1. amorphous SiO2 with 4.1×10¹⁴ OH/cm², (1-ethyl-1,4-cyclohexadiene)(ethylbenzene)ruthenium adsorbed on a full inhibitor layer of acetic acid (bound by AcOH + OH* → C2H3O2* + H2O; 3.4 per nm²), less one molecule per cell,, lateral cell area: 1.45 nm²: transition-state theory on rev-vdW-DF2//r2SCAN+rVV10 (remark: not checked against measurements; crowded by its periodic images; one patch of a glass that a learned potential made; the slab has a lower form; with estimated vibrations) Arrhenius activation energy for molecular desorption (250 °C) 0.63 eV, log10 of the rate constant for non-dissociative desorption in s⁻¹ at 150 °C 11.5, log10 of the rate constant for non-dissociative desorption in s⁻¹ at 250 °C 13.0
2. amorphous Si3N4 with surface densities of 4.3 NH2 and 4.3 NH per nm², tetrakis(ethylmethylamido)hafnium adsorbed, lateral cell area: 2.33 nm²: transition-state theory on rev-vdW-DF2//r2SCAN+rVV10 (remark: not checked against measurements; one patch of a glass that a learned potential made; the slab has a lower form) Arrhenius activation energy for molecular desorption (250 °C) 0.88 eV, log10 of the rate constant for non-dissociative desorption in s⁻¹ at 150 °C 10.9, log10 of the rate constant for non-dissociative desorption in s⁻¹ at 250 °C 12.9
3. bare W(110), tetrakis(dimethylamido)hafnium adsorbed on a full inhibitor layer of methoxytrimethylsilane (bound by SiMe3(OMe) → SiC4H11O* + ½ H2; 2.7 per nm²), less one molecule per cell,, 1.48 nm² cell: transition-state theory on rev-vdW-DF2//r2SCAN+rVV10 (remark: not checked against measurements; its electronic state is in doubt; with estimated vibrations) Arrhenius activation energy for molecular desorption (250 °C) 0.85 eV, log10 of the rate constant for non-dissociative desorption in s⁻¹ at 150 °C 9.0, log10 of the rate constant for non-dissociative desorption in s⁻¹ at 250 °C 10.9, log10 of the rate constant for non-dissociative desorption in s⁻¹ at 350 °C 12.2
4. bare Ru(0001) slab, isopropoxodimethylaluminium adsorbed on a full inhibitor layer of acetylacetone (enol) (bound by Hacac → C5H7O2* + ½ H2; 2.5 per nm²), lateral cell area: 1.57 nm²: transition-state theory on r2SCAN+rVV10 (remark: not checked against measurements; with estimated vibrations) Arrhenius activation energy for molecular desorption (250 °C) 1.55 eV, log10(A_des / s⁻¹) for molecular desorption at 250 °C 19.6, log10 of the rate constant for non-dissociative desorption in s⁻¹ at 150 °C 1.1, log10 of the rate constant for non-dissociative desorption in s⁻¹ at 250 °C 4.7, log10 of the rate constant for non-dissociative desorption in s⁻¹ at 350 °C 7.0
5. amorphous Al2O3 with 7.2 OH per nm², (1-ethyl-1,4-cyclohexadiene)(ethylbenzene)ruthenium adsorbed, 1.11 nm² cell: transition-state theory on optB88-vdW//r2SCAN+rVV10 (remark: not checked against measurements; one patch of a glass that a learned potential made; the slab has a lower form) Arrhenius activation energy for molecular desorption (250 °C) 1.31 eV, log10 of the rate constant for non-dissociative desorption in s⁻¹ at 150 °C 3.0, log10 of the rate constant for non-dissociative desorption in s⁻¹ at 250 °C 6.0, log10 of the rate constant for non-dissociative desorption in s⁻¹ at 350 °C 8.0, log10 of the rate constant for non-dissociative desorption in s⁻¹ at 450 °C 9.4
6. bare Mo(110) slab, MoCl5 adsorbed on a full inhibitor layer of pyridine (bound by pyridine → C5H4N* + ½ H2; 4.6 per nm²), less one molecule per cell,, lateral cell area: 1.54 nm²: transition-state theory on optB88-vdW//r2SCAN+rVV10 (remark: not checked against measurements; the adsorbed precursor is ionized, so this holds only at about one per cell; with estimated vibrations) Arrhenius activation energy for molecular desorption (400 °C) 2.15 eV, log10 of the rate constant for non-dissociative desorption in s⁻¹ at 250 °C -3.9, log10 of the rate constant for non-dissociative desorption in s⁻¹ at 400 °C 0.7, log10 of the rate constant for non-dissociative desorption in s⁻¹ at 550 °C 3.6
7. bare Cu(111) slab, RuO4 adsorbed on a full inhibitor layer of CF3COOH (bound by CF3COOH → C2O2F3* + ½ H2; 6.1 per nm²), less one molecule per cell,, lateral cell area: 1.48 nm²: transition-state theory on optB88-vdW//r2SCAN+rVV10 (remark: not checked against measurements; the inhibitors move aside, over an unknown barrier; with estimated vibrations) Arrhenius activation energy for molecular desorption (250 °C) 2.60 eV, log10 of the rate constant for non-dissociative desorption in s⁻¹ at 150 °C -13.9, log10 of the rate constant for non-dissociative desorption in s⁻¹ at 250 °C -8.0, log10 of the rate constant for non-dissociative desorption in s⁻¹ at 350 °C -4.0
8. amorphous HfO2 with 6.7 OH per nm², (cyclopentadienyl)tris(dimethylamido)hafnium adsorbed on a full inhibitor layer of ethanethiol (bound by EtSH + OH* → C2H5S* + H2O; 3.3 per nm²), less one molecule per cell,, 1.19 nm² cell: transition-state theory on ωB97M-V//r2SCAN+rVV10 (remark: not checked against measurements; one patch of a glass that a learned potential made; with estimated vibrations) Arrhenius activation energy for molecular desorption (250 °C) 1.29 eV, log10 of the rate constant for non-dissociative desorption in s⁻¹ at 150 °C 3.8, log10 of the rate constant for non-dissociative desorption in s⁻¹ at 250 °C 6.7, log10 of the rate constant for non-dissociative desorption in s⁻¹ at 350 °C 8.7